First-principles data

transition-state theory on r2SCAN+rVV10 run on amorphous-phase GeSe₂, reaction Se-Se + HCl → Se-Cl + H-Se of one molecule with one Se-Se bond, at one 2.34 Å bond picked for a low transition state and for a low product, with the attacked Se bonded to 1 Se and 1 Ge, and the leaving Se to 1 Se and 1 Ge at an angle of 101° to the bond (remark: not checked against measurements; a learned potential made the glass; other bonds change too; the highest of 2 saddles; the attacked bond doesn't fully break; no tunnelling or back reaction) finished: decadic logarithm of the kinetic prefactor in s⁻¹ with the zero-point vibrational term at 25 °C = 13.5, log10 of the rate constant in s⁻¹ from the pre-reaction complex at 400 °C = 2.7, decadic logarithm of the kinetic prefactor in s⁻¹ with the zero-point vibrational term at 400 °C = 13.1, log10 of the rate constant in s⁻¹ from the pre-reaction complex at 900 °C = 7.0, decadic logarithm of the kinetic prefactor in s⁻¹ with the zero-point vibrational term at 900 °C = 13.0
transition-state theory on r2SCAN+rVV10 run on amorphous Si₃₀B₈O₇₂ (borosilicate glass, 4 B : 15 Si), reaction Si-O + NH3 → Si-NH2 + H-O of one molecule with one Si-O bond, one representative site, d(Si–O) = 1.61 Å, ∠Si–O–Si = 144°, attacked Si bound to 4 O, leaving O to 2 Si (remark: not checked against measurements; the glass is a bond-switching model; no tunnelling or back reaction) finished: decadic logarithm of the kinetic prefactor in s⁻¹ with the zero-point vibrational term at 900 °C = 9.9
transition-state theory on r2SCAN+rVV10 run on phosphosilicate glass (PSG) with P:Si = 1:8 (Si₃₂P₄O₇₄ model), reaction P=O + H2 → P(H)-OH of one molecule with one P=O bond, one low-product-energy P=O bond of 1.45 Å, attacked P with 4 O neighbours, its double-bonded O with 1 P neighbours (remark: not checked against measurements; the glass is a bond-switching model; other bonds change too; the highest of 2 saddles; rough, as the saddle's unstable mode wasn't resolved; a higher saddle may lie on the way; no tunnelling or back reaction) finished: decadic logarithm of the kinetic prefactor in s⁻¹ with the zero-point vibrational term at 25 °C = 8.9, log10 of the rate constant in s⁻¹ from the pre-reaction complex at 400 °C = -3.9, common logarithm of the rate per bond in s⁻¹ at sorption equilibrium with 1 bar of gas at 400 °C = -8.1, decadic logarithm of the kinetic prefactor in s⁻¹ with the zero-point vibrational term at 400 °C = 9.7, log10 of the rate constant in s⁻¹ from the pre-reaction complex at 900 °C = 2.0, common logarithm of the rate per bond in s⁻¹ at sorption equilibrium with 1 bar of gas at 900 °C = -2.2
transition-state theory on r2SCAN+rVV10 run on amorphous-phase La₂O₃, reaction La-O + NH3 → La-NH2 + H-O of one molecule with one La-O bond, for a single typical 2.36 Å bond, target La 6-fold coordinated by O, leaving O 4-fold by La at 100°, 120° and 133° to the bond (remark: not checked against measurements; a learned potential made the glass; other bonds change too; includes the molecule's move from another atom, where it may react more easily; the attacked bond doesn't fully break; a higher saddle may lie on the way; no tunnelling or back reaction) finished: decadic logarithm of the kinetic prefactor in s⁻¹ with the zero-point vibrational term at 25 °C = 15.0, decadic logarithm of the kinetic prefactor in s⁻¹ with the zero-point vibrational term at 400 °C = 13.9, decadic logarithm of the kinetic prefactor in s⁻¹ with the zero-point vibrational term at 900 °C = 13.6
transition-state theory on r2SCAN+rVV10 run on amorphous-phase GeS₂, reaction Ge-S + H2 → Ge-H + H-S of one molecule with one Ge-S bond, single site chosen for a low-energy product: bond length 2.14 Å, Ge under attack with 3 S neighbors, departing S with 2 Ge neighbors and a bond angle of 104° (remark: not checked against measurements; a learned potential made the glass; the attacked bond doesn't fully break; no tunnelling or back reaction) finished: decadic logarithm of the kinetic prefactor in s⁻¹ with the zero-point vibrational term at 900 °C = 8.9
transition-state theory on r2SCAN+rVV10 run on organosilicate glass (SiCOH) with 25% of its bridges as Si-CH₂-Si (Si₃₂C₁₆O₄₈H₃₂ model), reaction Si-C + CH3OH → Si-OCH3 + H-C of one molecule with one Si-C bond, at a typical Si–C linkage of 1.85 Å, target Si bonded to 2 O and 2 C, leaving C to 2 H and 2 Si, with Si–C–X angles of 109°, 109° and 110° (remark: not checked against measurements; the glass is a bond-switching model; no tunnelling or back reaction) finished: decadic logarithm of the kinetic prefactor in s⁻¹ with the zero-point vibrational term at 25 °C = 14.5, log10 of the rate constant in s⁻¹ from the pre-reaction complex at 400 °C = -1.7, common logarithm of the rate per bond in s⁻¹ at sorption equilibrium with 1 bar of gas at 400 °C = -9.9, decadic logarithm of the kinetic prefactor in s⁻¹ with the zero-point vibrational term at 400 °C = 13.2, log10 of the rate constant in s⁻¹ from the pre-reaction complex at 900 °C = 4.2, common logarithm of the rate per bond in s⁻¹ at sorption equilibrium with 1 bar of gas at 900 °C = -4.0